Simulation summary

r2SCAN+rVV10 run on MgF₂ (110), ligand transfer F* + HCOOH → HCOO* + HF, which hands HCOO to a top Mg atom (originally bonded to 5 F), 1.58 nm² cell finished: atomic charge of the reacting Mg atom at the transition state from Bader analysis = 1.79 e, atomic charge of the reacting F atom at the transition state from Bader analysis = -0.88 e, atomic charge of the reacting H atom at the transition state from Bader analysis = 0.68 e